Computed values

PdHgIn4 (Imma) by r²SCAN => atomic volume 24.3 A^3/atom
TiPt2S3Se3 (P3m1), +0.8% biaxial strain in the (0001) plane by r2SCAN+D3(BJ) => atomic volume 20.6 A^3/atom
In5AlP5Sb (P3m1) by r²SCAN => atomic volume 26.2 A^3/atom
LuPt2Al2 (P4/nmm), +1% uniaxial strain along [110] by PET-OMat-S (machine-learned potential) => atomic volume 18.2 A^3/atom
Sn2Ge9Si5 (R3m) by GFN1-xTB (tight binding) => atomic volume 24.4 A^3/atom
Zr5Ru4Co (P4/mmm) by PET-MAD-S 1.6 (machine-learned potential) => atomic volume 17.2 A^3/atom
Ta2V4FeIr (Pm), +1% uniaxial strain along [010] by GGA-PBEsol => atomic volume 14.0 A^3/atom
TiMnCoGa (F-43m), -0.8% biaxial strain in the (001) plane by r²SCAN (remark: doubtful) => atomic volume 13.5 A^3/atom